First-principles data

[HSE06] (110) cubic Ag1 Au1 In1 Y1 surface (#216), thickness t = 7.3 Å: density of states N(E) averaged over approximately EF ± 0.2 eV = 0.549 states/eV per atom
[HSE06] hexagonal Pd2 Sb1 Zr1 (#194), As atom occupying a Sb lattice site (As_Sb), substitution level 1/8: density of states N(E) averaged over approximately EF ± 0.4 eV = 0.427 states/eV per atom
[r2SCAN] tetragonal La2 Mo1 O6 (#142), Co atom occupying a Mo lattice site (Co_Mo), substitution level 1/4: M_tot per cell = 3 μB, largest local magnetic moment (spin contribution) = 1.721 μB
[r2SCAN+D3(BJ)] Sr2Zn3O5 (Immm), (010) surface, 8.4 Å film: ionization potential = 4.51 eV